5-atom cobalt cluster on the (111) surface of platinum, lowest flat-lying form by r²SCAN+rVV10 -> minimum Co-Co interatomic distance in the cluster 2.41 Å, d_min(Pt_surf) 2.44 Å, Bader charge transfer from the cluster to the support (positive when the cluster loses electrons) 1.94 e, cluster net spin magnetic moment from Hirshfeld analysis 11.3 μ_B, cluster–substrate binding energy excluding the relaxation of the detached cluster (positive = bound) 12.81 eV